Simulation summary

formula & symmetry & case & method & remark & result \\
\hline
interstitially incorporated Sn in amorphous LaAlO$_{3}$ & - & charge +2, Fermi level at mid-gap, mean over cells' lowest sites & DD-PBE0 on r²SCAN geometries & not checked against measurements; a learned potential made the glass & insertion energy relative to an isolated Sn atom -2.57 eV \\
interstitially incorporated Pd in amorphous Ta$_{2}$N & - & relaxed from the largest voids, mean over sites & PBEsol on r²SCAN geometries & not checked against measurements; a learned potential made the glass; the glass settled further at some sites & E$_{sol}$ (ref. bulk Pd) -0.54 eV \\
TaN & P-62m, no. 189 & Au replacing N & PBEsol on r²SCAN geometries & not checked against measurements; may not be converged with the cell's size & Au impurity formation energy, referenced to bulk Au and N$_{2}$ 9.43 eV \\
RuTi & Pm$\bar{3}$m & C$_\text{i}$, most stable site, C next to 2 Ru and 4 Ti, C taken from CH4 with release of H2 & DFT-r2SCAN & not checked against measurements & E$_{sol}$ (no ZPE) 2.80 eV; E$_{sol}$ (with ZPE) 2.25 eV \\
interstitially incorporated Ge in amorphous AlN & - & charge +1, Fermi level at mid-gap, mean over cells' lowest sites & r²SCAN+rVV10 on r²SCAN geometries & not checked against measurements; a learned potential made the glass; charge or spin leaves the guest in some cells & E$_{sol}$ (ref. bulk Ge) 2.19 eV; insertion energy relative to an isolated Ge atom -1.87 eV \\
TaC (tantalum(IV) carbide) & Fm$\bar{3}$m & Ga$_\text{C}$ & RPBE on r²SCAN geometries & not checked against measurements & Ga impurity formation energy, referenced to bulk Ga and diamond 4.54 eV \\
interstitially incorporated W in amorphous LaAlO$_{3}$ & - & charge +1, Fermi level at mid-gap, mean over cells' lowest sites & HSE06 on r²SCAN geometries & not checked against measurements; a learned potential made the glass & insertion energy relative to an isolated W atom -3.78 eV \\
RuSi (ruthenium monosilicide) & Pm$\bar{3}$m & Mn$_\text{Ru}$ & PBEsol on r²SCAN geometries & not checked against measurements & solution energy of Mn relative to bulk Mn and bulk Ru 0.33 eV \\
Ta$_{4}$N$_{5}$ & I4/m & Ni$_\text{Ta}$ & PBEsol on r²SCAN geometries & not checked against measurements & solution energy of Ni relative to bulk Ni and bulk Ta 3.61 eV \\
Ti$_{2}$AlN & P6$_{3}$/mmc & Cl$_\text{i}$, most stable site, Cl next to 2 Ti and 3 Al, Cl taken from HCl with release of H2 & DFT-r2SCAN & not checked against measurements & E$_{sol}$ (no ZPE) 2.91 eV; E$_{sol}$ (with ZPE) 2.92 eV \\
OsAl & Pm$\bar{3}$m & Ni$_\text{Al}$, rich limits set by the pure elements or spontaneous vacancies, ignoring other compounds & DFT-r2SCAN & not checked against measurements & heat of solution of bulk nickel at the Os-rich limit 0.63 eV; heat of solution of bulk nickel at the Al-rich limit 1.52 eV \\
Ni$_{2}$Al$_{3}$ & P$\bar{3}$m1 & Cd$_\text{Ni}$, rich limits set by the pure elements or spontaneous vacancies, ignoring other compounds & PBEsol on r²SCAN geometries & not checked against measurements & heat of solution of bulk cadmium at the Ni-rich limit 2.49 eV; heat of solution of bulk cadmium at the Al-rich limit 0.94 eV \\